{"formula": "CoNi3", "sg": "I4/mmm", "case": "ε_[001] = +1%, uniaxial", "xc": "WC", "electronic density of states near the Fermi level (within about 0.2 eV) [states/eV per atom]": 1.274, "Fermi velocity averaged over the Fermi surface [10⁵ m/s]": 2.624, "spin polarization ratio near the Fermi energy [%]": -74.72, "maximum site-projected spin moment [Bohr magnetons]": 1.679, "experimental value": "unstrained CoNi3 (Fm-3m): ordered moment = 1.9 μB (for Co, neutron diffraction)"}
{"formula": "CoSi", "sg": "P6_3/mmc", "xc": "PBEsol", "electronic density of states near the Fermi level (within about 0.2 eV) [states/eV per atom]": 0.490, "G_VRH [GPa]": 46.89, "VRH Young's modulus [GPa]": 130.4, "total-energy difference E − E_P213 [meV/atom]": 279.6}
{"formula": "body-centered cubic Ti", "xc": "PBEsol", "electronic density of states near the Fermi level (within about 0.2 eV) [states/eV per atom]": 2.154, "Fermi velocity averaged over the Fermi surface [10⁵ m/s]": 3.089}
{"formula": "GeNi2", "sg": "P6_3/mmc", "case": "pressurized to 3 GPa", "xc": "LAK", "electronic density of states near the Fermi level (within about 0.2 eV) [states/eV per atom]": 0.554}
{"formula": "TaNbS5", "sg": "Amm2", "xc": "r2SCAN", "electronic density of states near the Fermi level (within about 0.2 eV) [states/eV per atom]": 0.538}
{"formula": "CHf6N3", "sg": "Pm", "case": "under biaxial strain of -1.5% in the (100) plane", "xc": "r2SCAN", "electronic density of states near the Fermi level (within about 0.2 eV) [states/eV per atom]": 0.379, "mean in-plane stress (negative in compression) [GPa]": -8.267}
{"formula": "L12 Fe3Ni", "xc": "PBEsol", "electronic density of states near the Fermi level (within about 0.2 eV) [states/eV per atom]": 1.415, "Fermi velocity averaged over the Fermi surface [10⁵ m/s]": 2.595, "second-order elastic constant C44 [GPa]": 152.8, "maximum site-projected spin moment [Bohr magnetons]": 1.820}
{"formula": "AgCuZr4", "sg": "C2/m", "case": "ε_[010] = +1.5%, uniaxial", "xc": "LDA", "electronic density of states near the Fermi level (within about 0.2 eV) [states/eV per atom]": 0.675}
{"formula": "ordered Ta0.4Nb0.6C", "sg": "R-3m", "case": "fixed Ta2Nb3N5 cell", "xc": "AM05", "electronic density of states near the Fermi level (within about 0.2 eV) [states/eV per atom]": 0.354}
{"formula": "Cd3SnS4", "sg": "R-3m", "case": "on the lattice of Cd3GeS4", "xc": "r2SCAN", "electronic density of states near the Fermi level (within about 0.2 eV) [states/eV per atom]": 0.138}
{"formula": "Se2Ta", "sg": "R-3m", "case": "fixed TaS2 cell", "xc": "LDA (VWN)+SOC", "electronic density of states near the Fermi level (within about 0.2 eV) [states/eV per atom]": 0.513, "Fermi velocity averaged over the Fermi surface [10⁵ m/s]": 5.731}
{"formula": "B2 AuMg", "sg": "Pm-3m", "xc": "LDA", "electronic density of states near the Fermi level (within about 0.2 eV) [states/eV per atom]": 0.268, "Fermi velocity averaged over the Fermi surface [10⁵ m/s]": 13.85}
{"formula": "HNNb", "sg": "Pmn2_1", "xc": "PBEsol", "electronic density of states near the Fermi level (within about 0.2 eV) [states/eV per atom]": 0.699}
{"formula": "C2Pb2Si", "sg": "R3m", "xc": "PBEsol", "remark": "doubtful", "electronic density of states near the Fermi level (within about 0.2 eV) [states/eV per atom]": 0.308}
{"formula": "Nb3Co3Ge2Si", "sg": "P-62m", "xc": "PBEsol", "electronic density of states near the Fermi level (within about 0.2 eV) [states/eV per atom]": 0.771, "spin polarization ratio near the Fermi energy [%]": 0.29, "maximum site-projected spin moment [Bohr magnetons]": 0.413}
{"formula": "AlRu", "sg": "P-6m2", "xc": "LDA", "electronic density of states near the Fermi level (within about 0.2 eV) [states/eV per atom]": 0.533, "Fermi velocity averaged over the Fermi surface [10⁵ m/s]": 6.218}
{"formula": "HfTe4W", "sg": "P-6m2", "case": "fixed WReTe4 cell", "xc": "LDA", "electronic density of states near the Fermi level (within about 0.2 eV) [states/eV per atom]": 0.327}
{"formula": "Co2Fe3Ni", "sg": "P-3m1", "case": "under biaxial strain of +2.25% in the (0001) plane", "xc": "r2SCAN", "electronic density of states near the Fermi level (within about 0.2 eV) [states/eV per atom]": 1.079, "spin polarization ratio near the Fermi energy [%]": -75.79, "maximum site-projected spin moment [Bohr magnetons]": 3.060}
{"formula": "HfNbO4", "sg": "R-3m", "case": "+1.2% uniaxial strain along [0001]", "xc": "PBE", "electronic density of states near the Fermi level (within about 0.2 eV) [states/eV per atom]": 0.965, "ΔE vs. the undeformed cell [meV/atom]": 0.372, "longitudinal stress in uniaxial tension (+) or compression (−) [GPa]": 1.785}
{"formula": "HfN", "sg": "P63/mmc", "xc": "LDA", "electronic density of states near the Fermi level (within about 0.2 eV) [states/eV per atom]": 0.259}
{"formula": "Pd4Se", "sg": "P-421c", "xc": "AM05", "electronic density of states near the Fermi level (within about 0.2 eV) [states/eV per atom]": 0.472}
{"formula": "NbSi6W2", "sg": "C222", "xc": "r2SCAN", "electronic density of states near the Fermi level (within about 0.2 eV) [states/eV per atom]": 0.226}
{"formula": "TiNbAl6", "sg": "C2/m", "case": "-3.6% biaxial strain in the (100) plane", "xc": "PBE", "electronic density of states near the Fermi level (within about 0.2 eV) [states/eV per atom]": 0.279, "ΔE vs. the undeformed cell [meV/atom]": 41.32, "mean in-plane stress (negative in compression) [GPa]": -12.55}
{"formula": "Ta2NbGe3Si3", "sg": "C2", "case": "+1.5% uniaxial strain along [100]", "xc": "PBE", "electronic density of states near the Fermi level (within about 0.2 eV) [states/eV per atom]": 0.362}